{"formula": "YPtGe", "sg": "F4̄3m", "xc": "SCAN", "electronic density of states near the Fermi level (within about 0.4 eV) [states/eV per atom]": 0.875}